1. amorphous ZrF4, ligand transfer F* + SiCl2(CH3)2 → Cl* + SiFCl(CH3)2, which hands Cl to a top Zr atom (originally bonded to 6 F), surface area of 1.39 nm² per cell: RPBE//r²SCAN+rVV10 (remark: not checked against measurements; one site of one small amorphous model) adsorption energy before reaction (negative if bound) 0.48 eV, E_rxn, isolated reactants to isolated products -0.06 eV, ΔE_rxn (separated reactants → adsorbed products, before desorption) 0.36 eV, E_des(product) -0.42 eV
2. OH-covered a-InGaZnO4 with 6.9 OH sites per nm², reaction O-H* + InCl3 → O-InCl2* + HCl (first ligand exchange), in-plane supercell area of 1.16 nm²: HSE06-D3(BJ)//r²SCAN+rVV10 (remark: not checked against measurements; a more strongly bound state lies off this path; one patch of a glass that a learned potential made; the gas binds more strongly elsewhere, from where a barrier would be higher) reactant adsorption energy (negative if bound) -2.31 eV